Calculated properties

the second transition state in the aqueous cleavage of the In-P bond of In(OH)2(H2O)-PH2 (a cluster model of InP) by HF, 1 further explicit water, etchant at 1 mol/L, a path on which the metal first binds the new group; at this point: In-F forms / B3LYP-D4/C-PCM / interatomic distance r(In-P) for the bond to the departing group 2.568 angstrom / modulus of the imaginary frequency ω_i 91 1/cm / forming In–F bond distance 2.689 angstrom / ∠(forming bond, bond to LG) 66 deg